DFT-r2SCAN run on Nd3Ni3Bi4 [I-43d] finished: ΔE_O* (r2SCAN) = -1.36 eV, ΔE_C* (r2SCAN) = 3.03 eV, carbon adsorption energy minus oxygen adsorption energy with the r2SCAN meta-GGA functional = 4.39 eV
DFT-r2SCAN run on intermetallic Fe11Co5 [P4/mmm], (110) surface finished: ΔE_O* (r2SCAN) = -1.25 eV, ΔE_N* (r2SCAN) = -1.12 eV, nitrogen adsorption energy minus oxygen adsorption energy with the r2SCAN meta-GGA functional = 0.126 eV
DFT-r2SCAN run on strontium nickel germanide (SrNi3Ge2) [P63/mmc], (0001) surface finished: ΔE_O* (r2SCAN) = -1.37 eV, ΔE_N* (r2SCAN) = -0.12 eV, nitrogen adsorption energy minus oxygen adsorption energy with the r2SCAN meta-GGA functional = 1.251 eV
DFT-r2SCAN run on niobium gallium carbide (Nb3GaC2) [P63/mmc], (0001) surface, slab: large finished: ΔE_O* (r2SCAN) = -2.325 eV
DFT-r2SCAN run on niobium nickel phosphide (Nb5Ni4P4) [I4/m] (remark: −2.42 eV and −2.06 eV on other faces) finished: ΔE_O* (r2SCAN) = -2.39 eV
DFT-r2SCAN run on intermetallic TiMn2Al5 [I4/mmm], (114) surface finished: ΔE_O* (r2SCAN) = -1.957 eV
DFT-r2SCAN run on MnFe4SiB2 [I4/mcm], (001) surface finished: ΔE_O* (r2SCAN) = -0.789 eV
DFT-r2SCAN run on pyrochlore In2Ir2O7, (111) surface finished: ΔE_O* (r2SCAN) = 1.134 eV, adsorption energy of OOH calculated with the r²SCAN functional = 2.82 eV, ΔE(O*) − ΔE(OOH*) computed with r2SCAN = -1.68 eV